Calculated properties

Task: estimate the r2SCAN result for monoclinic Cu2HgSiSeTe3 [Cm] (-1.2% axial strain in the [100] direction).
Answer: energy relative to the unstrained cell 0.726 meV/atom and uniaxial stress, positive in tension -0.737 GPa

Task: estimate the AM05 result for trigonal InGa2Al3Sb6 [P3m1] ((11-20) plane strained biaxially by +2%, remaining dimensions unchanged).
Answer: energy relative to the unstrained cell 7.804 meV/atom and mean in-plane stress, positive in tension 2.054 GPa

Q: What does PBEsol give for rhombohedral HgZn4Te5 [R3m] (+1.5% axial strain in the [1-100] direction)?
A: The energy relative to the unstrained cell is 1.168 meV/atom and the uniaxial stress, positive in tension is 0.860 GPa.

Q: What does PET-OMAD-S (machine-learned potential) give for trigonal MgCd2S3 [P3m1] (biaxially strained by +2.4% in the (0001) plane)?
A: The energy relative to the unstrained cell is 7.928 meV/atom and the mean in-plane stress, positive in tension is 2.202 GPa.

Q: What does PET-OMAD-S+D3(BJ) (machine-learned potential) give for Ga2TeSe [P-6m2] (+1.2% uniaxial strain along [11-20])?
A: The energy relative to the unstrained cell is 0.817 meV/atom and the uniaxial stress, positive in tension is 0.854 GPa.

Q: What does EDIP (force field) give for 4H-SiC (biaxially strained by -1.2% in the (0001) plane)?
A: The energy relative to the unstrained cell is 4.853 meV/atom and the mean in-plane stress, positive in tension is -6.330 GPa.

Q: What does r2SCAN give for wurtz-stannite Ag2CdSiS4 ((010) plane strained biaxially by +1.6%, remaining dimensions unchanged)?
A: The energy relative to the unstrained cell is 4.619 meV/atom and the mean in-plane stress, positive in tension is 2.014 GPa.

Q: What does GAM give for stannite Cu2HgGeS4 [I-42m] (biaxially strained by -0.5% in the (110) plane)?
A: The energy relative to the unstrained cell is 0.470 meV/atom and the mean in-plane stress, positive in tension is -0.547 GPa.

Q: What does SCAN give for lonsdaleite Si (biaxially strained by +1% in the (11-20) plane)?
A: The energy relative to the unstrained cell is 2.850 meV/atom and the mean in-plane stress, positive in tension is 2.276 GPa.

Task: estimate the PET-MAD-S 1.6 (machine-learned potential) result for orthorhombic Ga5P4Sb [Imm2] ((100) plane strained biaxially by +1%, remaining dimensions unchanged).
Answer: energy relative to the unstrained cell 2.390 meV/atom and mean in-plane stress, positive in tension 1.708 GPa

Q: What does TM give for tetragonal Mg2ZnO3 [I4/mmm] (under uniaxial strain of +1.6% in the [001] direction, other dimensions fixed)?
A: The energy relative to the unstrained cell is 1.905 meV/atom and the uniaxial stress, positive in tension is 4.632 GPa.

Q: What does PBEsol give for rhombohedral In3Al2AsSb4 [R3m] (biaxially strained by -1% in the (0001) plane)?
A: The energy relative to the unstrained cell is 2.019 meV/atom and the mean in-plane stress, positive in tension is -1.055 GPa.